Within PBEsol+D3(BJ), a neutral As vacancy (3-fold site) in AlB3P2As2 (space group P3m1) (32-atom cell, from the pure elements) (remark: doubtful: it includes the strain energy of another functional's geometry) is found to have an E_form of 2.59 eV.

Within LDA, Cd1 Mg3 O8 Sn2 (space group Pm) (remark: doubtful: it includes the strain energy of another functional's geometry) is found to have an E_mix (ref. Cd2SnO4 and Mg2SnO4, both Pbam) of 19.59 meV atom⁻¹.

Within PBEsol+DMFT, the neutral Vac_W defect (site 1 of 2) in S8 Ta1 V1 W2 (space group P3m1) (calculated in a cell of 36 atoms) is found to have a maximum long-time d-shell magnetic moment in the paramagnetic phase of 0.569 μ_B and a largest unscreened (instantaneous) d-shell local moment of 1.845 μ_B.

Within PBEsol, Al2 B1 Rh6 (space group Fm-3m) is found to have a B_0 of 241 GPa.

Within HSE06, the (100) facet of ordered Hg0.6Zn0.4Te (space group Imm2) (4.5 Å thick) is found to have an ionization energy of 5.61 eV.

The Ti_Gd defect in gadolinium orthotantalate (space group P2/c) (substitution level 1/4) was studied in PBEsol, where its lattice constant a equals 5.077 Å, its length of lattice vector b equals 5.562 Å, its lattice parameter c equals 5.253 Å, its average distance from the dopant site to its 8 nearest neighbors equals 2.371 Å and its relative change in mean atomic volume equals -1.388 %.

Within PBEsol, the (110) facet of Co1 Sn4 (space group Ccce) (5.4 Å thick) is found to have a mean NN distance of 2.536 Å, a separation of the film's two opposite outermost atomic planes of 3.548 Å and a shortest nearest-neighbor distance of 2.494 Å.

The Cd_Li defect in lithium iodate (space group P3) (substitution level 1/6) was studied in PBEsol (remark: doubtful: the moment doesn't fit the electron count, so bands are partly filled on this k-mesh), where its M_tot per cell equals 0.844 μ_B and its maximum local spin moment equals 0.051 μ_B.

The neutral V_I defect in I4 K2 Te1 (space group I4/mmm) (calculated in a cell of 28 atoms) was studied in mBJ, where its M_tot per cell equals 1 μ_B and its maximum local spin moment equals 0.407 μ_B.

As4 In7 P1 Sb2 (space group R3m) was studied in HSE06, where its theoretical energy gap between occupied and unoccupied states equals 0.102 eV.

The S_O defect (3-fold site) in Ag1 Au1 O4 Pd2 (space group P2/m) (substitution level 1/12) was studied in PBEsol (remark: doubtful: it relaxed to a cell whose proportions differ from the given one's by over 8%), where its electronic density of states near the Fermi level (within about 0.4 eV) equals 0.285 states/eV per atom.

Within PBEsol, the (010) facet of Pt2 Sn1 Sr2 (space group C2/c) (8.9 Å thick) is found to have an electron work function of 3.18 eV.